| crystal | symmetry | system | theory | ΔM$_{tot}$ per vacancy [μ_B] |
|---|---|---|---|---|
| TlAgZn$_2$Se$_4$ | I-42m, #121 | neutral V$_{\mathrm{Tl}}$ | r2SCAN | 1.44 |
| β-Lu$_2$Si$_2$O$_7$ | - | neutral V$_{\mathrm{O}}$ | r2SCAN | 0.00 |